cubic CuCr₂S₄ (Fd-3m), transition: Curie; r²SCAN linear response, Monte Carlo; Curie temperature by linear response: 373 K; vs experimental value: Curie temperature 377 K (spinel)